{"compound": "hexagonal LaAl12O19", "space_group": "P63mc", "method": "r2SCAN", "dν/dP of the highest-wavenumber mode [cm-1/GPa]": 4.7, "Grüneisen parameter of the highest-frequency mode": 1.17, "lowest Grüneisen parameter among modes from 50 cm-1 upward": -2.44, "elastic bulk modulus [GPa]": 205}
{"compound": "wurtzite MgTe", "system": "electron transport", "method": "r2SCAN + SOC", "S at carrier concentration 1e+18 cm⁻³ and T = 900 K [uV/K]": -530, "S at carrier concentration 1e+19 cm⁻³ and T = 900 K [uV/K]": -346, "S at carrier concentration 1e+20 cm⁻³ and T = 900 K [uV/K]": -227, "S at carrier concentration 1e+21 cm⁻³ and T = 900 K [uV/K]": -136}